First-principles data

Crystal  Symmetry  Method  Remark  Result
WCu  P4/mmm  r2SCAN+rVV10  -  density of states within about 0.2 eV of the Fermi energy 0.652 states/eV per atom; mean Fermi speed 5.209 10⁵ m/s; direction-averaged ωp 6.827 eV; basal-plane Drude plasma energy ħω_p 7.512 eV; c-axis Drude plasma frequency 5.194 eV; direction-averaged ρλ 7.617 10⁻¹⁶ Ω m²
LiRhF₆  R-3  BLYP  -  density of states within about 0.2 eV of the Fermi energy 0.742 states/eV per atom; spin polarization near the Fermi level -99.95 %; largest local spin magnetic moment μ_spin 1.149 μ_B
Pb₄ZnTeSe₄  I4/m  r2SCAN meta-GGA  -  volume per atom 28.6 Å3/atom
YGa₂Si₂  P-3m1  r2SCAN meta-GGA  -  phonon-induced electrical resistivity parallel to the basal plane at room temperature 14.35 μΩ·cm; phonon-induced electrical resistivity in the c direction at room temperature 33.23 μΩ·cm; dimensionless electron–phonon coupling λel-ph 0.327; electronic mean free path at room temperature 11.73 nm
Ca5VO6  C2/m  r2SCANh  not the ground state  largest local spin magnetic moment μ_spin 2.452 μ_B
ZrAgSn  P6₃mc  MS-PBEl  -  calculated bandgap energy 0.00 eV
Hf2C  P-3m1  HSE06 hybrid DFT  -  volume per atom 16.6 Å3/atom
SrCaAuSb  F-43m  r2SCAN meta-GGA  -  average electron effective mass 0.17 m_e